compound; system; method; remark; result
InGaZnO4 (amorphous); "O atom (bonded to 2 In and 2 Ga; 3.74 Å from the defect) at interstitial H (charge +1; as a hydroxyl; nearest metals Zn at 2.2 Å, Zn at 2.4 Å, Zn at 2.7 Å, In at 2.7 Å and In at 2.9 Å)"; HSE06 on r²SCAN geometries; "such values missed their lab check; a learned potential made the glass"; ¹⁷O quadrupolar coupling constant C_Q -2.24 MHz
a-GaZnO (Ga:Zn = 1:5); "O atom (bonded to 1 Ga and 3 Zn; 3.17 Å from the defect) at interstitial H (charge -1; as H on metal; nearest metals Zn at 1.6 Å, Zn at 1.7 Å, Zn at 2.2 Å, Zn at 2.8 Å and Zn at 3.2 Å)"; LAK on r²SCAN geometries; "such values missed their lab check; a learned potential made the glass; usually not the lowest form at this charge; includes a lasting rearrangement of the glass"; ¹⁷O quadrupolar coupling constant C_Q 2.85 MHz
a-GaZnO (Ga:Zn = 1:1); "O atom (bonded to 1 Ga and 3 Zn; 3.24 Å from the defect) at an O vacancy holding one H (charge +1; as H on metal; the missing O was bonded to 2 Ga and 2 Zn; nearest metals Zn at 1.8 Å, Zn at 2.0 Å, Ga at 2.5 Å, Zn at 3.0 Å and Ga at 3.0 Å)"; r2SCAN meta-GGA; "such values missed their lab check; a learned potential made the glass"; "¹⁷O quadrupolar coupling constant C_Q 1.75 MHz; electric-field-gradient (EFG) asymmetry η 0.56"
In-Ga-Zn oxide (amorphous, 2:2:1 metal atomic ratio); O atom (bonded to 2 In and 1 Ga at 1.86 to 2.19 Å), undefected host, quenched structure no. 5; LAK on r²SCAN geometries; "such values missed their lab check; a learned potential made the glass"; ¹⁷O quadrupolar coupling constant C_Q 4.49 MHz
amorphous In-Ga-Zn oxide (In:Ga:Zn = 3:1:1); O atom (bonded to 3 In at 2.07 to 2.13 Å), defect-free, quenched sample 1; r²SCAN with semicore states; "such values missed their lab check; a learned potential made the glass"; ¹⁷O quadrupolar coupling constant C_Q -3.63 MHz
amorphous In-Ga-Zn oxide (In:Ga:Zn = 1:3:6); "O atom (bonded to 2 Ga and 1 Zn; 2.03 Å from the defect) at an O vacancy (charge +2; the missing O was bonded to 1 Ga and 2 Zn; nearest metals Ga at 1.8 Å, Zn at 2.6 Å, Zn at 3.0 Å, Zn at 3.3 Å and Zn at 3.5 Å)"; LAK on r²SCAN geometries; "such values missed their lab check; a learned potential made the glass; includes a lasting rearrangement of the glass"; ¹⁷O quadrupolar coupling constant C_Q -5.13 MHz
In-Ga-Zn oxide (amorphous, 5:1:6 metal atomic ratio); "O atom (bonded to 2 In and 2 Zn; 2.84 Å from the defect) at interstitial H (charge -1; as H on metal; nearest metals Zn at 1.7 Å, In at 2.0 Å, In at 2.6 Å, Zn at 3.0 Å and Ga at 3.1 Å)"; LAK on r²SCAN geometries; "such values missed their lab check; a learned potential made the glass; usually not the lowest form at this charge; the sign means little, as η is near 1"; ¹⁷O quadrupolar coupling constant C_Q 2.86 MHz
a-InZnO (In:Zn = 1:2); "O atom (bonded to 1 In and 3 Zn; 3.27 Å from the defect) at an O vacancy holding one H (charge +1; as H on metal; the missing O was bonded to 2 In and 2 Zn; nearest metals Zn at 1.9 Å, In at 2.1 Å, In at 2.3 Å, Zn at 2.9 Å and Zn at 3.5 Å)"; r2SCAN meta-GGA; "such values missed their lab check; a learned potential made the glass"; "¹⁷O quadrupolar coupling constant C_Q 1.70 MHz; electric-field-gradient (EFG) asymmetry η 0.30"
Ga2O3 (amorphous); "O atom (bonded to 3 Ga; 2.70 Å from the defect) at interstitial H (charge -1; as H on metal; nearest metals Ga at 1.6 Å, Ga at 1.9 Å, Ga at 2.8 Å, Ga at 2.9 Å and Ga at 2.9 Å)"; r2SCAN meta-GGA; "such values missed their lab check; a learned potential made the glass; usually not the lowest form at this charge"; "¹⁷O quadrupolar coupling constant C_Q 4.01 MHz; electric-field-gradient (EFG) asymmetry η 0.65"
In-Ga-Zn oxide (amorphous, 4:1:1 metal atomic ratio); "O atom (bonded to 2 In, 1 Ga and 1 Zn; 3.91 Å from the defect) at an O vacancy holding two H (charge +2; as one H on metal and a hydroxyl; the missing O was bonded to 3 In and 1 Zn; nearest metals Zn at 1.9 Å, In at 2.1 Å, In at 2.2 Å, In at 2.4 Å and In at 3.6 Å)"; r2SCAN meta-GGA; "such values missed their lab check; a learned potential made the glass"; "¹⁷O quadrupolar coupling constant C_Q 1.84 MHz; electric-field-gradient (EFG) asymmetry η 0.70"
In-Ga-Zn oxide (amorphous, 5:1:3 metal atomic ratio); "O atom (bonded to 3 In and 1 Zn; to 2 In and 1 Zn without the defect; 3.32 Å from the defect) at an O vacancy (charge 0; the missing O was bonded to 4 In; nearest metals In at 1.7 Å, In at 1.9 Å, In at 2.1 Å, In at 2.6 Å and Zn at 3.2 Å)"; HSE06 on r²SCAN geometries; "such values missed their lab check; a learned potential made the glass; it may ionize in a larger cell"; ¹⁷O quadrupolar coupling constant C_Q -2.89 MHz
amorphous In-Ga-Zn oxide (In:Ga:Zn = 10:1:1); "O atom (bonded to 3 In; 1.75 Å from the defect) at an O vacancy (charge +2; the missing O was bonded to 3 In; nearest metals In at 1.7 Å, In at 2.3 Å, In at 2.4 Å, In at 3.1 Å and In at 3.3 Å)"; HSE06 on r²SCAN geometries; "such values missed their lab check; a learned potential made the glass; includes a lasting rearrangement of the glass"; ¹⁷O quadrupolar coupling constant C_Q 5.47 MHz
amorphous In-Ga-Zn oxide (In:Ga:Zn = 1:1:2); "O atom (bonded to 1 In, 1 Ga and 2 Zn; to 1 In, 1 Ga and 1 Zn without the defect; 3.98 Å from the defect) at interstitial H (charge -1; as a hydroxyl; nearest metals Zn at 2.3 Å, Zn at 2.4 Å, In at 2.5 Å, Zn at 2.8 Å and Zn at 3.1 Å)"; HSE06 on r²SCAN geometries; "such values missed their lab check; a learned potential made the glass; metals trap two of the electrons, and in HSE06 such forms are almost never as stable as charge +1"; ¹⁷O quadrupolar coupling constant C_Q 2.45 MHz
In-Ga-Zn oxide (amorphous, 2:1:2 metal atomic ratio); O atom (bonded to 2 In and 2 Zn at 1.94 to 2.25 Å), undefected host, quenched structure no. 2; r²SCAN with semicore states; "such values missed their lab check; a learned potential made the glass"; ¹⁷O quadrupolar coupling constant C_Q 1.89 MHz
In-Ga-Zn oxide (amorphous, 4:2:3 metal atomic ratio); "O atom (of a hydroxyl; neighbours In at 2.24 Å (which has 5 O), In at 2.26 Å (6 O), In at 2.32 Å (6 O); H at 0.984 Å; 0.98 Å from the defect) at interstitial H (charge -1; as a hydroxyl; nearest metals In at 2.3 Å, Zn at 2.5 Å, In at 2.6 Å, Zn at 2.8 Å and In at 2.9 Å)"; HSE06 on r²SCAN geometries; "such values missed their lab check; a learned potential made the glass; metals trap two of the electrons, and in HSE06 such forms are almost never as stable as charge +1; includes a lasting rearrangement of the glass"; "¹⁷O quadrupolar coupling constant C_Q -5.20 MHz; electric-field-gradient (EFG) asymmetry η 0.26"
In-Ga-Zn oxide (amorphous, 1:4:1 metal atomic ratio); "O atom (neighbours Ga at 1.87 Å (which has 4 O), Ga at 1.92 Å (4 O), Ga at 2.12 Å (5 O); 3.95 Å from the defect) at an O vacancy (charge +2; the missing O was bonded to 1 In and 2 Ga; nearest metals Ga at 2.4 Å, In at 2.5 Å, Ga at 2.9 Å, Ga at 2.9 Å and Ga at 3.3 Å)"; HSE06 on r²SCAN geometries; "such values missed their lab check; a learned potential made the glass"; "¹⁷O quadrupolar coupling constant C_Q 4.59 MHz; electric-field-gradient (EFG) asymmetry η 0.73"
amorphous In-Zn oxide (In:Zn = 1:1); O atom (bonded to 2 In and 2 Zn at 1.97 to 2.18 Å), defect-free, quenched sample 1; r²SCAN with semicore states; "such values missed their lab check; a learned potential made the glass"; ¹⁷O quadrupolar coupling constant C_Q -1.36 MHz
In-Ga-Zn oxide (amorphous, 2:1:1 metal atomic ratio); O atom (bonded to 2 In and 2 Zn at 1.94 to 2.10 Å), undefected host, quenched structure no. 4; r²SCAN with semicore states; "such values missed their lab check; a learned potential made the glass"; ¹⁷O quadrupolar coupling constant C_Q 1.68 MHz
amorphous In-Ga oxide (In:Ga = 3:1); "O atom (bonded to 3 In and 1 Ga; 2.61 Å from the defect) at an O vacancy holding one H (charge +1; as H on metal; the missing O was bonded to 1 In and 2 Ga; nearest metals Ga at 2.1 Å, In at 2.3 Å, Ga at 2.7 Å, Ga at 3.3 Å and In at 3.5 Å)"; r2SCAN meta-GGA; "such values missed their lab check; a learned potential made the glass"; "¹⁷O quadrupolar coupling constant C_Q 3.08 MHz; electric-field-gradient (EFG) asymmetry η 0.54"
In-Ga-Zn oxide (amorphous, 3:1:2 metal atomic ratio); O atom (bonded to 2 In and 2 Zn at 1.89 to 2.40 Å), undefected host, quenched structure no. 7; r²SCAN with semicore states; "such values missed their lab check; a learned potential made the glass"; ¹⁷O quadrupolar coupling constant C_Q -2.35 MHz
In-Ga-Zn oxide (amorphous, 1:3:2 metal atomic ratio); "O atom (bonded to 1 In and 2 Ga; 3.28 Å from the defect) at interstitial H (charge -1; as H on metal; nearest metals Ga at 1.6 Å, Ga at 2.4 Å, Zn at 2.4 Å, Ga at 2.8 Å and Zn at 2.9 Å)"; LAK on r²SCAN geometries; "such values missed their lab check; a learned potential made the glass; usually not the lowest form at this charge; includes a lasting rearrangement of the glass"; ¹⁷O quadrupolar coupling constant C_Q -4.76 MHz